DFT results

[PBEsol] Si: the Si(001) surface with 3 Ge added, structure cdd7ed: relative energy (starting structure = 0) = 0.96 eV